Calculated properties

| Compound | Space group | Functional | Result |
|---|---|---|---|
| SnGe2Cl6 | C2/c, no. 15 | r2SCAN+rVV10 | 5s-projected electron count per Sn site in the occupied bands 1.9; tin 5s band centre (filled states only, valence band top at zero) -4.23 eV; 5p-projected electron count per Sn site in the occupied bands 1.4; 4s-projected electron count per Ge site in the occupied bands 1.9; germanium 4s band centre (filled states only, valence band top at zero) -5.69 eV; 4p-projected electron count per Ge site in the occupied bands 1.6 |
| BaTiO3 | Amm2 | r²SCAN | 5p-projected electron count per Ba site in the occupied bands 5.9; barium 5p band centre (filled states only, valence band top at zero) -10.10 eV; 3d-projected electron count per Ti site in the occupied bands 2.0; titanium 3d band centre (filled states only, valence band top at zero) -2.88 eV; 2p-projected electron count per O site in the occupied bands 5.1; oxygen 2p band centre (filled states only, valence band top at zero) -2.01 eV |
| Rh3SnH | Pm-3m, no. 221 | r²SCAN | 4d-projected electron count per Rh site in the occupied bands 8.3; Rh 4d-band center vs. E_F (occupied states) -2.49 eV; 5s-projected electron count per Sn site in the occupied bands 1.3; Sn 5s-band center vs. E_F (occupied states) -7.97 eV; 5p-projected electron count per Sn site in the occupied bands 2.5; Sn 5p-band center vs. E_F (occupied states) -4.19 eV |
| BaPd12Ge6 | R-3m, no. 166 | r²SCAN | 4p-projected electron count per Ge site in the occupied bands 2.8; Ge 4p-band center vs. E_F (occupied states) -4.08 eV |
| CeAc3N4 | Pmn21, no. 31 | r²SCAN | 5d-projected electron count per Ce site in the occupied bands 1.5; Ce 5d-band center vs. E_F (occupied states) -2.80 eV; 4f-projected electron count per Ce site in the occupied bands 1.1; Ce 4f-band center vs. E_F (occupied states) -0.60 eV; 6d-projected electron count per Ac site in the occupied bands 1.3; Ac 6d-band center vs. E_F (occupied states) -2.72 eV |
| Cs4K2BiAs | P-6m2, no. 187 | r2SCAN+rVV10 | 5p-projected electron count per Cs site in the occupied bands 6.0; cesium 5p band centre (filled states only, valence band top at zero) -9.93 eV; 3p-projected electron count per K site in the occupied bands 6.0; potassium 3p band centre (filled states only, valence band top at zero) -14.99 eV; 6s-projected electron count per Bi site in the occupied bands 1.8; bismuth 6s band centre (filled states only, valence band top at zero) -8.93 eV |
| YAlO3 | Imma | r²SCAN | 4d-projected electron count per Y site in the occupied bands 1.2; yttrium 4d band centre (filled states only, valence band top at zero) -2.62 eV; 3p-projected electron count per Al site in the occupied bands 0.7; aluminum 3p band centre (filled states only, valence band top at zero) -3.86 eV; 2p-projected electron count per O site in the occupied bands 5.1; oxygen 2p band centre (filled states only, valence band top at zero) -2.19 eV |
| Zr2NbGa2 | P4/mbm | r²SCAN | 4p-projected electron count per Ga site in the occupied bands 2.4; Ga 4p-band center vs. E_F (occupied states) -2.10 eV |